Computed values

HSE06 hybrid DFT gives the (010) surface of ZnGePAs (Cc) (15.7 Å film) a computed minimum direct band gap of 1.727 eV.
rev-vdW-DF2 predicts that ordered Hf0.5Zr0.25Ti0.25Se2 (No. 12) (remark: doubtful: the gap is so narrow that the bands may be crossed or inverted) has a computed minimum direct band gap of 0.056 eV.
DFT-LDA predicts that a sheet of GaAl2Te3 (C2/m) (2 layers) has a computed minimum direct band gap of 1.580 eV.
HSE12s predicts that the (1 0 0) face of BiBrCaS2 (No. 12) (13.2 Å thin film) has a computed minimum direct band gap of 2.028 eV.
r2SCAN meta-GGA predicts that Li3Ba2TaN4 (C2/c) has a computed minimum direct band gap of 2.955 eV.
HISS+SOC predicts that the (0 1 0) face of Cd3PbS4 (No. 8) (10.5 Å thin film) has a computed minimum direct band gap of 2.610 eV.
DFT (PBEsol) gives a (110) thin film of AgBr (about 14 Å thick, with sodium in place of the outermost silver) a computed minimum direct band gap of 1.357 eV.
DFT-LDA gives a sheet of HBiSe2O6 (Cc) (3 layers) a computed minimum direct band gap of 3.378 eV.